NbMo3SSe7 (P3m1), Sb substituting for S, 1 in 4 | rVV10 | energy of substitution: 2.08 eV